Calculated properties

Calculations on a freestanding (100)-oriented tetragonal Hf₀.₅Zr₀.₅O₂ (P42/nmc) thin film with a thickness of 6 cation layers (clean slab, Hf and Zr on alternating planes, indexed to a 3.6 × 3.6 × 5.2 Å bulk cell) with r2SCAN on r2SCAN+rVV10 geometries (remark: not checked against measurements; the film left that phase as it relaxed, and what it became depends on the search) yield a surface excess energy per unit area relative to the parent crystal, averaged over both sides of 1.288 J/m², a relative energy ΔE referenced to monoclinic P21/c bulk of 610.8 meV per cation and an absolute value of the vacuum-level discontinuity across the film of 0.00 eV.

Calculations on an antipolar o-ZrO₂ (001) film (Pbca, freestanding, 2 cation layers thick) (bare slab, Miller indices for a 10.1 × 5.3 × 5.1 Å cell) with HSE06 on r2SCAN+rVV10 geometries (remark: not checked against measurements; the film left that phase as it relaxed, and what it became depends on the search) yield a surface excess energy per unit area relative to the parent crystal, averaged over both sides of 1.184 J/m², a relative energy ΔE referenced to monoclinic P21/c bulk of 1034.0 meV per cation and an absolute value of the vacuum-level discontinuity across the film of 0.00 eV.

With one-shot HSE06 on r2SCAN+rVV10 orbitals and geometries, we obtain for a substrate-free HfO₂ film with a thickness of 8 cation layers, cut parallel to the (011) plane of the polar Pca21 crystal (polar axis: c, adsorbate: O as peroxide, atoms added per face per cell: 1, cell area: 37 Å²) (remark: not checked against measurements; includes the effect of the field from its faces' net charge; it may have no barrier to the lower form; only metastable) a slab energy in excess of the bulk crystal and free O₂ at 0 K, divided by the total area of both surfaces of 1.843 J/m² and an energy with respect to the bulk monoclinic (P21/c) phase and isolated O₂ at 0 K of 605.9 meV per cation.